DFT results

| crystal | space group | functional | remark | calculated E$_{g}$ [eV] |
|---|---|---|---|---|
| Hf$_{2}$WTe$_{2}$ (hafnium tungsten telluride) | I4/mmm | r²SCAN+rVV10 | - | 0.00 |
| Bi$_{3}$Sb$_{5}$O$_{12}$ | I$\bar{4}$3m | r²SCAN+rVV10 | - | 3.13 |
| Li$_{3}$GdN$_{2}$ (lithium gadolinium nitride) | Ia$\bar{3}$ | r²SCAN | - | 2.51 |
| CaNdAlO4 | Pnma | HSE | 4f levels left out | 5.37 |
| TiFeB$_{6}$ (titanium iron boride) | Pmn2$_{1}$ | r²SCAN | - | 0.00 |
| CsAcTa$_{2}$O$_{7}$ (cesium actinium tantalum oxide) | P4/mmm | DD-r²SCANH with spin-orbit coupling | - | 5.04 |
| MgIn2Te4 | R-3m | HSE | - | 0.92 |
| Ga$_{14}$O$_{20}$S | P$\bar{1}$ | HSE | - | 3.46 |
| Mg$_{63}$Zn$_{8}$GeN$_{48}$ | Cm | HSE | - | 1.40 |
| Pd6Zn2B | R-3 | r²SCAN | - | 0.00 |
| Mo4O7 | P-1 | r²SCAN | - | 0.00 |
| NiCo$_{4}$Te$_{4}$ (nickel cobalt telluride) | P$\bar{1}$ | r²SCAN | - | 0.00 |